monoclinic chromium trichloride by r2SCAN+rVV10 -> lead of parallel spins with both orders on one structure -0.1 meV per magnetic atom, change of the lead of parallel spins for each 1% more volume 0.01 meV per magnetic atom, size of the moments with parallel spins over that in the opposed order 1.00, excess volume of parallel spins over the opposed order 0.01 %, size of the change in the lead of parallel spins for 1% more volume 0.01 meV per magnetic atom, size of the change of volume that would bring the two orders level 7.3 %
ferric vanadate (I-4, no. 82) by r2SCAN+U -> lead of parallel spins with both orders on one structure -19.5 meV per magnetic atom, change of the lead of parallel spins for each 1% more volume 0.23 meV per magnetic atom, size of the moments with parallel spins over that in the opposed order 1.04
Ba2Co2O5 (C2/c, no. 15) by r2SCAN+U -> lead of parallel spins with both orders on one structure -238.8 meV per magnetic atom, change of the lead of parallel spins for each 1% more volume 5.73 meV per magnetic atom, excess volume of parallel spins over the opposed order 1.51 %, size of the moments with parallel spins over that in the opposed order 1.04
cesium vanadium trichloride (P6_3/mmc, no. 194) by r2SCAN+U -> lead of parallel spins with both orders on one structure -120.3 meV per magnetic atom, change of the lead of parallel spins for each 1% more volume 2.82 meV per magnetic atom, excess volume of parallel spins over the opposed order 1.79 %, size of the moments with parallel spins over that in the opposed order 1.02, size of the change in the lead of parallel spins for 1% more volume 2.82 meV per magnetic atom, size of the change of volume that would bring the two orders level 37.5 %
K2CoMnS4 (C2, no. 5) by DFT-r2SCAN -> lead of parallel spins with both orders on one structure -347.8 meV per magnetic atom, change of the lead of parallel spins for each 1% more volume 0.65 meV per magnetic atom, size of the moments with parallel spins over that in the opposed order 0.92
CrBrCl (Pmn2_1, no. 31) by r2SCAN+rVV10 -> lead of parallel spins with both orders on one structure -4.4 meV per magnetic atom, excess volume of parallel spins over the opposed order 0.56 %, size of the change of volume that would bring the two orders level 1.7 %
cubic perovskite potassium nickel trifluoride by r2SCAN+U -> lead of parallel spins with both orders on one structure -72.4 meV per magnetic atom, change of the lead of parallel spins for each 1% more volume 2.32 meV per magnetic atom, excess volume of parallel spins over the opposed order 0.65 %, size of the moments with parallel spins over that in the opposed order 1.02
TlCrBrCl2 (Cmcm) by DFT-r2SCAN -> lead of parallel spins with both orders on one structure -75.2 meV per magnetic atom, change of the lead of parallel spins for each 1% more volume 2.32 meV per magnetic atom, excess volume of parallel spins over the opposed order 1.65 %, size of the moments with parallel spins over that in the opposed order 1.01, share of the antiparallel order's lead that 1% more volume takes away 3.1 %, lead of the antiparallel order, with both orders on one structure 75 meV per magnetic atom
Zr2NiAl3 (R-3m, no. 166) by DFT-r2SCAN -> lead of parallel spins with both orders on one structure -16.1 meV per magnetic atom, change of the lead of parallel spins for each 1% more volume -0.20 meV per magnetic atom, size of the moments with parallel spins over that in the opposed order 0.89, excess volume of parallel spins over the opposed order -0.07 %
NiTcF6 (I4/m) by r2SCAN+U -> lead of parallel spins with both orders on one structure 1.5 meV per magnetic atom, change of the lead of parallel spins for each 1% more volume 0.93 meV per magnetic atom, excess volume of parallel spins over the opposed order 0.46 %, size of the moments with parallel spins over that in the opposed order 1.01, size of the change in the lead of parallel spins for 1% more volume 0.93 meV per magnetic atom, size of the change of volume that would bring the two orders level 1.6 %
lithium nickelate (Pmmn, no. 59) by r2SCAN+U -> lead of parallel spins with both orders on one structure -86.4 meV per magnetic atom, change of the lead of parallel spins for each 1% more volume 2.67 meV per magnetic atom, excess volume of parallel spins over the opposed order 0.94 %, size of the moments with parallel spins over that in the opposed order 1.07, share of the antiparallel order's lead that 1% more volume takes away 3.1 %, lead of the antiparallel order, with both orders on one structure 86 meV per magnetic atom
O3-sodium chromite by r2SCAN+U -> lead of parallel spins with both orders on one structure -25.1 meV per magnetic atom, change of the lead of parallel spins for each 1% more volume 2.45 meV per magnetic atom, excess volume of parallel spins over the opposed order 0.70 %, size of the moments with parallel spins over that in the opposed order 1.01, size of the change in the lead of parallel spins for 1% more volume 2.45 meV per magnetic atom, size of the change of volume that would bring the two orders level 7.8 %
MnNiPtCu (Pmmm, no. 47) by DFT-PBE -> lead of parallel spins with both orders on one structure 26.4 meV per magnetic atom, change of the lead of parallel spins for each 1% more volume -1.00 meV per magnetic atom, excess volume of parallel spins over the opposed order -0.18 %, size of the moments with parallel spins over that in the opposed order 1.13
FeO (Pnma) by r2SCAN+rVV10 -> lead of parallel spins with both orders on one structure -61.7 meV per magnetic atom, change of the lead of parallel spins for each 1% more volume 4.53 meV per magnetic atom, excess volume of parallel spins over the opposed order 1.76 %, size of the moments with parallel spins over that in the opposed order 1.04, share of the antiparallel order's lead that 1% more volume takes away 7.3 %, lead of the antiparallel order, with both orders on one structure 62 meV per magnetic atom
LaMg2Ni9 (R-3m, no. 166) by DFT-r2SCAN -> lead of parallel spins with both orders on one structure 12.2 meV per magnetic atom, change of the lead of parallel spins for each 1% more volume 0.47 meV per magnetic atom, size of the moments with parallel spins over that in the opposed order 1.55, excess volume of parallel spins over the opposed order 0.30 %
molybdenum trifluoride (R32, no. 155) by r2SCAN+U -> lead of parallel spins with both orders on one structure -42.6 meV per magnetic atom, change of the lead of parallel spins for each 1% more volume 1.05 meV per magnetic atom, excess volume of parallel spins over the opposed order 1.06 %, size of the moments with parallel spins over that in the opposed order 1.01, share of the antiparallel order's lead that 1% more volume takes away 2.5 %, lead of the antiparallel order, with both orders on one structure 43 meV per magnetic atom
antiperovskite Fe3RhN by DFT-r2SCAN -> lead of parallel spins with both orders on one structure 88.8 meV per magnetic atom, change of the lead of parallel spins for each 1% more volume -2.45 meV per magnetic atom, excess volume of parallel spins over the opposed order -1.27 %, size of the moments with parallel spins over that in the opposed order 1.08